When Al-terminated C15 Al2Y(111) with a flat, clean surface (cleaved so that the top layer lies 1.70 Å above the next layer, (Y), 1×1 cell) is calculated with PBEsol + Boltzmann transport (remark: the same calculation in r2SCAN missed its lab check on pure metals), the diffusivity of surface scattering, 1 - p (0 if perfectly specular) is 0.510, the resistivity increase due to surface scattering times film thickness, per surface, for thick films is 15.87 μΩ cm nm, the diffuse scattering fraction 1 - p before relaxation (0 for specular scattering) is 0.505 and the resistivity size-effect coefficient per surface, Δρ × t, thick-film limit, diffuse limit (p = 0) is 31.09 μΩ cm nm.
We ran r²SCAN+rVV10 on ZrO₂, tetragonal, S.G. P42/nmc (in-plane lattice fixed to the polar phase's (111) plane at +2% biaxial strain, most stable orientation of this phase) and found that its average AIM (Bader) charge of Zr is 2.69 e and its average AIM (Bader) charge of O is -1.35 e.
We ran TASK on interstitial H near the interface of amorphous HfO2 on amorphous InGaZnO4 (5.6 Å into the amorphous HfO2 from interface 2, bonded to 1 O at charge +1, bonded to 2 Hf at charge -1) (remark: one site in one model; one charge is only metastable; the same calculation in HSE06 missed its lab check) and found that its (+1/-1) charge transition level above the a-InGaZnO₄ VBM is 3.07 eV.
When carbon on the silicon site in orthorhombic NiSi (Pnma) is calculated with PBEsol + defect scattering theory (remark: not checked against measurements), the isotropic average of the dilute-limit defect resistivity per at.% is 9.49 μΩ cm per at.%.
We ran RPA@PBEsol//r²SCAN+rVV10 on H₂S on the fluorinated rutile SnO₂(110) surface carrying 4.7 terminal and 4.7 bridging F atoms per nm² (associative (non-dissociative) adsorption at 0.78 nm⁻²) (remark: not checked against measurements; depends on the slab's thickness) and found that its adsorption energy (negative if bound) is -0.21 eV.
When tricarbonyl(trimethylenemethane)ruthenium adsorbed on a full inhibitor layer of hexafluoroacetylacetone (enol) (bound by Hhfac + NH2* → C5HO2F6* + NH3; 1.7 per nm²), less one molecule per cell, on amorphous Si₃N₄ with 4.3×10¹⁴ cm⁻² NH₂ and 4.3×10¹⁴ cm⁻² NH (lateral cell area 1.16 nm², under 10 Pa of gas) is calculated with transition-state theory on ωB97M-V//r²SCAN+rVV10 (remark: not checked against measurements; one patch of a glass that a learned potential made; the slab has a lower form; with estimated vibrations), the log10 θeq of the intact molecule at 250 °C, neglecting reactions is -6.5.
When a single Ru adatom at an A step (with a square microfacet) of Ru(0001) is calculated with transition-state theory on RPBE with PBEsol's prefactor (remark: the same calculation in r2SCAN+rVV10 missed its lab check on barriers), the single-path hop rate of a step-attached adatom along the step foot at 25 °C is 5.6e-06 s⁻¹, the single-path hop rate of a step-attached adatom along the step foot at 100 °C is 0.024 s⁻¹, the single-path hop rate of a step-attached adatom along the step foot at 250 °C is 320 s⁻¹ and the single-path hop rate of a step-attached adatom along the step foot at 400 °C is 63000 s⁻¹.
We ran r²SCAN on an In atom (with a share of the trapped electrons; neighbours O at 2.14, 2.32, 2.46 and 2.47 Å; nearest metal Zn at 3.04 Å; 2.65 Å from the defect) at interstitial H (charge -1; as a hydroxyl; nearest metals Zn at 2.3 Å, Zn at 2.5 Å, Zn at 2.6 Å, In at 2.7 Å and Ga at 3.3 Å) in InGaZnO₄ in the amorphous phase (remark: a learned potential made the glass; it may ionize in a larger cell; metals trap two of the electrons, and in HSE06 such forms are almost never as stable as charge +1) and found that its sphere-projected s population difference for the same atom (defective minus defect-free) is 0.27.
When the nitrogen interstitial in diamond cubic Si (charge 0, spin 1/2, about Cs symmetry, nucleus: Si with 4 Si at 2.29 to 2.36 Å, 2.29 Å from the atom with the most spin, mean of 2 alike) is calculated with HSE (remark: the isotropic part lacks core polarization), the ²⁹Si a_iso is -13.2 MHz and the ²⁹Si anisotropic hyperfine parameter b (with A∥ = a + 2b) is -1.40 MHz.
When the reaction Ni* + 2 Cl* + 2 HNMe2(g) → Ni vacancy + Ni(NMe2)2(g) + 2 HCl(g) at a top Ni atom (originally bonded to 5 Cl) on NiCl₂ (10-14) surface (1.44 nm² slab cell) is calculated with r²SCAN+rVV10 (remark: this method missed its lab check on which materials etch; its electronic state is in doubt), the ΔE_overall per atom removed is 5.13 eV.
When V_O in amorphous Ga-Zn-O (Ga:Zn = 2:1 at. ratio) (structure 7, 168 atoms per cell) is calculated with r²SCAN + transition-state theory (remark: a learned potential made the glass; not checked against measurements; corrected for the glass's own relaxation), the Arrhenius activation energy of the defect diffusivity (q = +2, 100–400 °C) is 1.59 eV and the log10 of the Arrhenius prefactor of the diffusivity in cm²/s for charge +2 between 100 and 400 °C is -1.5.
We ran HSE06 ΔSCF on r²SCAN geometries on a metal with a share of the trapped electrons at an O vacancy (charge 0) in non-crystalline In–Ga–Zn oxide with [In]:[Ga]:[Zn] = 5:1:3 (remark: not checked against measurements; a learned potential made the glass; some sites may ionize in a larger cell) and found that its Zn 2p XPS binding-energy shift from the element's average in the defect-free film (mean over 5 Zn-occupied sites) is 0.02 eV, its ΔEB(Zn 2p) relative to the Zn average in the defect-free film (minimum of 5 Zn sites) is -0.21 eV, its Zn 2p core-level binding energy shift relative to the Zn average in the defect-free film (maximum over 5 sites where the atom is Zn) is 0.14 eV and its 1-standard-deviation spread of the Zn 2p XPS chemical shift over the 5 sites at which that atom is zinc is 0.14 eV.
When the reaction Ru(EtCp)2 → C14H17Ru* + H* (by C-H scission; Ru(EtCp)2 = bis(ethylcyclopentadienyl)ruthenium) at a full inhibitor layer of butanal (bound by butanal → C4H7O* + ½ H2; 6.1 per nm²), less one molecule per cell, on bare Co(0001) (1.47 nm² cell) is calculated with r²SCAN+rVV10 (remark: the reference layer relaxed to a lower form), the length of the reacting C–H bond in the transition-state structure is 1.73 Å, the length of the reacting H–Co bond in the transition-state structure is 1.60 Å and the length of the reacting C–Co bond in the transition-state structure is 2.28 Å.
When a Zn atom (bonded to 5 O; to 6 O without the defect; 2.62 Å from the defect) at an O vacancy (charge 0; the missing O was bonded to 1 In, 1 Ga and 2 Zn; nearest metals Ga at 1.7 Å, In at 1.9 Å, Zn at 2.0 Å, Zn at 2.6 Å and Ga at 2.8 Å) in non-crystalline In–Ga–Zn oxide with [In]:[Ga]:[Zn] = 2:1:3 is calculated with HSE06 on r²SCAN geometries (remark: such values missed their lab check; a learned potential made the glass; it may ionize in a larger cell), the ⁶⁷Zn NQCC (C_Q) is 20.3 MHz.
When aqueous [MnF3(OH)]²⁻ (tetrahedral, sextet) is calculated with B3LYP-D4/C-PCM with no outer waters, the harmonic frequency of the highest-energy normal mode is 3816 cm^-1.
When Ti(CH3CH(CH3)OH)(CH3CH(CH3)O)(NH) adsorbed on N/Ti-terminated TiN(100) is calculated with RPBE//rev-vdW-DF2 (remark: the same calculation in rev-vdW-DF2 missed its lab check; some starts fell apart, so it may be short-lived), the E_form (ref. Ti(s), CH₄(g), H₂O(g), NH₃(g), H₂(g)) is 4.04 eV.
We ran ωB97X-D3(BJ) on the transition state of the gas-phase reaction RuO4 + B(OH)(OSiH3)2 → RuO3(OB(OSiH3)2)(OH) (singlet path; second reactant: a molecular model of boron's hydroxyl; surface modeled: silica) and found that its length of the breaking H–O bond is 1.29 Å, its Mayer bond order of the breaking H–O bond is 0.33, its r_Ru–O (forming bond) is 2.22 Å, its Mayer bond order (MBO) of the Ru–O bond being formed is 0.45, its r_H–O (forming bond) is 1.14 Å and its Mayer bond order (MBO) of the H–O bond being formed is 0.61.
When a Cl atom (in BCl2; bonded to B, and to Ir of the surface) of the adsorbed product of the step BCl3 → BCl2* + Cl* on Ir(111) (clean surface) (coverage 0.98 × 10¹⁴ cm⁻²) is calculated with RPBE ΔSCF on r²SCAN+rVV10 geometries (remark: its lab check passed, but had no case like this; the product may have lower forms), the Cl 2p3/2 core-electron binding energy (CEBE) from EF on a scale anchored to one measured line is 198.68 eV.
We ran ωB97M-V/SMD//B3LYP-D4 on F⁻-induced rupture of the Si–Si bond in the model silicon cluster SiH(SiH₃)₂-SiH₃ in water with NH₄⁺ present (3 extra explicit H2O, [preassociated etchant] = 1 M, associative mechanism) (remark: this method missed its lab check; the change with temperature is unreliable) and found that its effective activation Gibbs energy at 80 °C (maximum rise above the lowest preceding minimum, reactants included) is 127.7 kJ/mol and its log10 of the pseudo-first-order Eyring rate constant per bond in s⁻¹ at 80 °C and 1 mol/L preassociated etchant is -6.0.
We ran rev-vdW-DF2 with HSE06 band edges on titanium on the zirconium site in zircon-type ZrSiO₄ (Δμi = 0 for all elements, relative to the elemental phases) (remark: not checked against measurements) and found that its energy of defect formation with the Fermi level at the gap centre is 2.31 eV and its thermodynamically stable charge state at EF = E_VBM + Eg/2 is 0.00 e.
We ran r²SCAN on LiNbO3 (R3c) (LiNbO3-type structure, in tension along [10-11], other stresses relaxed) (remark: the structure may change to another form before the highest stress; past the first instability in r2SCAN) and found that its length of the most stretched Li–O bond at 10% tensile strain is 2.581 Å, its length of the most stretched Li–O bond at 11.2% tensile strain is 2.734 Å, its length of the most stretched Li–O bond at 12.5% tensile strain is 2.870 Å, its length of the most stretched Li–O bond at 15% tensile strain is 3.068 Å, its length of the most stretched Li–O bond at 17.5% tensile strain is 3.243 Å and its length of the most stretched Li–O bond at 20% tensile strain is 3.341 Å.
We ran DD-RSH-CAM on germanium on the carbon site in 3C-SiC and found that its (+1/0) charge transition level above the VBM is 0.61 eV and its (+1/0) charge transition level below the CBM is 1.84 eV.
We ran r²SCAN on cleavage through a sheet of Hf on Al sites in the (111) plane of Al (Fm-3m) (3.63 Hf per nm² or 1 per 4 primitive cells of the plane, neutral cell, cut between atomic planes 2.30 Å apart) and found that its normal traction Tn at rigid opening δ = 0.25 Å is 11.4 GPa, its normal traction Tn at rigid opening δ = 0.45 Å is 14.5 GPa, its normal traction Tn at rigid opening δ = 0.52 Å is 14.6 GPa, its normal traction Tn at rigid opening δ = 0.65 Å is 14.2 GPa, its normal traction Tn at rigid opening δ = 0.9 Å is 11.9 GPa and its normal traction Tn at rigid opening δ = 1.4 Å is 7.38 GPa.
We ran HSE06-D3(BJ)//r²SCAN+rVV10 on the reaction 2 As (top layer) → As2(g) + a dimer vacancy (desorption of a group V dimer) at the two atoms of one dimer (bare As and bare As) on clean Si(001)-2×1, strained by +3.0% in its plane, with its top layer of As (2.51 nm² cell) (remark: not checked against measurements; for the first to leave a perfect terrace; no saddle was found) and found that its energy barrier is 6.55 eV.
We ran r²SCAN on Ag at the fcc Cu Σ13(320)[001] STGB (solute coverage of 1.45 nm⁻²) (remark: this method missed its lab check) and found that its solute segregation energy from its most stable site in bulk Cu to the most favourable segregation site (negative for exothermic segregation) is -0.68 eV.
When the gas-phase dissociative ionization e⁻ + Ru(allyl)(CO)2 → Ru(allyl)(CO) + CO⁺ + 2 e⁻ is calculated with r²SCAN-D4//ωB97X-D3(BJ) (remark: not checked against measurements), the thermodynamic threshold energy at 0 K is 16.14 eV.
We ran GGA-PBEsol on a periodic (110) heterostructure of rutile-structured TiO₂ and SnO₂ (2/2 cation-layer stacking, stress-free P-1 structure, ideal rutile axes, a ≤ b, monodomain, clamped-cell response at 0 K) (remark: the same calculation in r2SCAN+rVV10 missed its lab check; undoped rutile TiO2 comes out much too soft) and found that its static relative permittivity εr (lowest principal value) is 18.6, its second-largest eigenvalue of the total (electronic + ionic) dielectric tensor is 24.7 and its maximum principal static relative permittivity is 89.0.
When the reaction O-H* + Ru(EtCp)2 → O-Ru(EtCp)* + EtCpH (Ru(EtCp)2 = bis(ethylcyclopentadienyl)ruthenium) at a full inhibitor layer of bis(dimethylamino)dimethylsilane (bound by SiMe2(NMe2)2 + H* → SiC4H12N* + C2H7N; 2.1 per nm²) on amorphous SiO2 with 4.1 OH per nm² (1.45 nm² cell, gas at 10 Pa) is calculated with transition-state theory on optB88-vdW//r²SCAN+rVV10 (remark: not checked against measurements; one patch of a glass that a learned potential made; the slab has a lower form; with estimated vibrations), the Arrhenius Ea of the reaction from the adsorbed state at 250 °C is 3.02 eV, the log10[k(250 °C)/s⁻¹] for the adsorbed precursor state reacting is -18.1, the log10 of the reverse rate constant in s⁻¹ at 250 °C is 6.6, the activation energy from the local Arrhenius slope for gaseous product desorption at 250 °C is 0.59 eV, the base-10 logarithm of the product desorption rate constant in s⁻¹ at 250 °C is 12.0 and the log10 of the reactive sticking coefficient at 250 °C is -26.8.
We ran r²SCAN+rVV10 on a vacuum-separated HfO₂ (011) slab containing 8 cation layers and constructed from the monoclinic structure (space group P21/c) (3 O adsorbed as peroxide per 37 Å² cell on each surface) (remark: not checked against measurements) and found that its deviation of the cation interplanar spacing d_1,2 from its bulk value (planes indexed from the higher-vacuum-level surface) is -0.8 %, its deviation of the cation interplanar spacing d_2,3 from its bulk value (planes indexed from the higher-vacuum-level surface) is -1.8 %, its deviation of the cation interplanar spacing d_3,4 from its bulk value (planes indexed from the higher-vacuum-level surface) is 0.7 %, its deviation of the cation interplanar spacing d_4,5 from its bulk value (planes indexed from the higher-vacuum-level surface) is -0.3 %, its deviation of the cation interplanar spacing d_5,6 from its bulk value (planes indexed from the higher-vacuum-level surface) is 2.5 % and its deviation of the cation interplanar spacing d_6,7 from its bulk value (planes indexed from the higher-vacuum-level surface) is -0.3 %.
When the reaction Co(acac)2(g) + 2/3 Si3H8(g) → CoSi2(s) + 2 CH3CCH(g) + 2 HCHO(g) + 2 CO(g) + 11/3 H2(g) (acac: acetylacetonate) is calculated with ωB97M(2) with measured sublimation enthalpies and rev-vdW-DF2's formation energy of the solid (remark: the same calculation in ωB97M-V missed its lab check), the enthalpy of reaction at 298 K is 5.34 eV.
When zinc on the copper site in cuprite Cu₂O (ground-state configuration in each charge state) is calculated with HSEsol (remark: not checked against measurements), the trace of the relaxation volume tensor for q = +1, EF at the VBM is 2.8 Å³, the defect relaxation volume in charge state +1 at EF = E_CBM is 6.5 Å³, the formation energy shift per percent of tensile biaxial (001) strain, q = +1, at EF = EV is -6 meV/%, the minimum ∂E_form/∂ε over orientations, uniaxial tension along [110] with lateral relaxation, charge state +1, Fermi level at Ev is -8 meV/% and the formation energy change per unit tensile strain under [110] uniaxial stress, highest value over orientations, q = +1, EF at the valence band maximum is 5 meV/%.
When an isolated slab of 6 cation layers cleaved from bulk rutile GeO₂ (P42/mnm) along the (101) plane (2 adsorbed H₂O per face in a 2×1 cell (46 Å²)) is calculated with r²SCAN+rVV10 (remark: not checked against measurements), the interlayer relaxation between cation layers 1 and 2 relative to the bulk (numbered from the surface, averaged over both faces) is -0.6 %, the interlayer relaxation between cation layers 2 and 3 relative to the bulk (numbered from the surface, averaged over both faces) is 0.3 % and the interlayer relaxation between cation layers 3 and 4 relative to the bulk (numbered from the surface, averaged over both faces) is -0.1 %.